hexagonal close-packed yttrium(10-10) surface, 9.3 Å film | CHGNet 0.3.0 (machine-learned potential) | surface energy σ 0.65 J/m^2
LiNbO3-type lithium osmate(11-20) surface, 5.0 Å film | DFT (PBE) (remark: doubtful: it includes the strain energy of another functional's geometry) | surface energy σ 1.18 J/m^2
half-Heusler VFeSb(110) surface, 6.1 Å film | DFT (PBE) (remark: doubtful) | surface energy σ 1.84 J/m^2
RhNiAs(001) surface (#129), 12.2 Å film | PET-MAD-S 1.6 (machine-learned potential) | surface energy σ 1.50 J/m^2
ordered Ga0.75Al0.25As(010) surface (#8), 6.1 Å film | SCAN (remark: doubtful: it includes the strain energy of another functional's geometry) | surface energy σ 0.71 J/m^2
YCN(010) surface (#12), 9.3 Å film | DFT (PBEsol) | surface energy σ 1.30 J/m^2
CoPt (P2/m), (001) surface, 12.9 Å film | DFT (r2SCAN) (remark: doubtful: it includes the strain energy of another functional's geometry) | surface energy σ 1.79 J/m^2
Ti4AgCu(110) surface (#123), 8.2 Å film | DFT (PBEsol) | surface energy σ 2.13 J/m^2
In3P2As (P3m1), (11-20) surface, 8.4 Å film | RPBE (remark: doubtful: it includes the strain energy of another functional's geometry) | surface energy σ 0.41 J/m^2
L12 PdAu3(111) surface, 9.5 Å film | PET-OMAD-S (machine-learned potential) | surface energy σ 1.14 J/m^2
CoNiB2(100) surface (#12), 3.6 Å film | PET-OMAD-S (machine-learned potential) | surface energy σ 2.45 J/m^2
RuIr(11-20) surface (#166), 5.4 Å film | DFT (PBEsol) (remark: doubtful: it includes the strain energy of another functional's geometry) | surface energy σ 3.34 J/m^2